{"formula": "Ca₂Ag₂SeTeF₂", "sg": "P4mm, no. 99", "xc": "PBE0", "theoretical Eg [eV]": 2.36}